Within LAK on r2SCAN geometries, a Zn atom (bonded to 4 O at 1.90 to 2.08 Å) in amorphous multicomponent oxide with In, Ga and Zn cations in a mole ratio of 1:2:1 (defect-free, quenched sample 4) (remark: such values missed their lab check; a learned potential made the glass) is found to have a C_Q(⁶⁷Zn) of -24.2 MHz.
the aqueous equilibrium [WOF6]²⁻ + HF ⇌ [WF7(OH)]²⁻ was studied in ωB97M-V/SMD//B3LYP-D4 with 12 explicit outer waters (remark: not checked against measurements, and ωB97M-V/SMD's mean absolute error on binding constants is 1.8 log units), where its logarithmic equilibrium constant log K at 25 °C equals -14.5 and its standard Gibbs free energy of reaction at 25 °C equals 82.6 kJ mol⁻¹.
The reaction N-H* + Ru(EtCp)2 → N-Ru(EtCp)* + EtCpH (Ru(EtCp)2 = bis(ethylcyclopentadienyl)ruthenium) at a full inhibitor layer of 2,2,6,6-tetramethyl-3,5-heptanedione (enol) (bound by Hthd + NH2* → C11H19O2* + NH3; 1.7 per nm²), less one molecule per cell, on amorphous Si3N4, surface groups: 4.3 NH2/nm² + 4.3 NH/nm² (1.16 nm² cell, gas at 10 Pa) was studied in transition-state theory on r2SCAN+rVV10 (remark: not checked against measurements; crowded by its periodic images; its edge-sharing tetrahedra may be unusually reactive; one patch of a glass that a learned potential made; the reference layer relaxed to a lower form; the slab has a lower form; with estimated vibrations), where its activation energy of the reaction from the adsorbed state, from the local Arrhenius slope at 250 °C equals 2.45 eV, its log10 of the attempt frequency for reaction from the adsorbed state in s⁻¹ at 250 °C equals 12.9, its log10 of the first-order rate constant for reaction of the adsorbed species, in s⁻¹, at 250 °C equals -10.6 and its base-10 logarithm of the per-site forward rate in s⁻¹ at 250 °C, assuming no reverse reaction equals -15.8.
gaseous GeCl3(StBu) (name: (tert-butanethiolato)trichlorogermane) was studied in ωB97M-V//ωB97X-D3(BJ), where its S 3p contribution to the orbital from which the electron is removed in vertical ionisation equals 85 %, its Cl 3p contribution to the orbital from which the electron is removed in vertical ionisation equals 5 %, its C 2p contribution to the orbital from which the electron is removed in vertical ionisation equals 5 % and its r.m.s. radius of the orbital that loses an electron on vertical ionisation equals 1.6 angstrom.
Within HSE06 on r2SCAN geometries, an O atom (bonded to 2 In and 1 Ga; 3.81 Å from the defect) at an O vacancy holding one H (charge +1; as H on metal; the missing O was bonded to 1 In, 1 Ga and 1 Zn; nearest metals Ga at 1.5 Å, Zn at 2.4 Å, In at 3.3 Å, Zn at 3.4 Å and Zn at 3.4 Å) in InGaZnO4 in a low-density amorphous state at 5.24 g/cm³ (remark: such values missed their lab check; a learned potential made the glass) is found to have a NQCC C_Q for ¹⁷O of 5.85 MHz.
Within rev-vdW-DF2, an adlayer of acac on Al-terminated θ-CuAl2(001) (1.46 nm² cell, acac: acetylacetonate) (remark: not checked against measurements; the surface itself rearranges; lies above a mixture of thinner and denser layers in rev-vdW-DF2) is found to have an average formation energy per adsorbate at a coverage of 2.1 nm⁻², relative to gas-phase CH4, H2O and H2 of 2.51 eV.
the reaction MoOF3* → MoOF2* + F* on Mo(110) was studied in harmonic transition-state theory on rev-vdW-DF2 (remark: this method missed its lab check on barriers), where its lg(k_fwd/s⁻¹) at 200 °C equals 8.0, its lg(k_fwd/s⁻¹) at 300 °C equals 8.8, its lg(k_fwd/s⁻¹) at 400 °C equals 9.4 and its base-10 logarithm of the per-site reverse rate constant in s⁻¹ at 300 °C and unit coverages equals 6.7.
the aqueous equilibrium [LaF4(H2O)3]⁻ + F⁻ ⇌ [LaF5]²⁻ + 3 H2O was studied in ωB97M-V/SMD//B3LYP-D4 with no outer waters (remark: this method missed its lab check; the method's mean absolute error on like measurements is 8.1 log units), where its log₁₀ K_bind (25 °C) equals 11.0 and its standard Gibbs free energy of reaction at 25 °C equals -62.7 kJ mol⁻¹.